Simulation summary

compound	case	method	remark	shortest bond from adsorbate F to surface Ga [Å]	shortest bond from adsorbate Mo to surface O [Å]	largest change in Mo-F bond length on adsorption [Å]
MoF6 adsorbed on hydroxylated β-Ga2O3(010), with 5.8 terminal OH and 5.8 bridging OH per nm²	coverage 0.73 per nm², intact	r²SCAN+rVV10	at best metastable, as a reacted form is lower in r2SCAN+rVV10; a bond of the surface opens	2.01	1.81	0.269